Calculated properties

HSE06 predicts that Ni$_{4}$Pd$_{4}$Fe (C2/m, No. 12) ((100) in-plane biaxial strain of -2%) has a computed band gap E$_{g}$ of 0.00 eV.